DFT results

Task: estimate the r2SCAN meta-GGA result for Pt<sub>6</sub>Pd<sub>2</sub>Hf (P6<sub>3</sub>/mcm, no. 193).
Answer: bulk modulus 240 GPa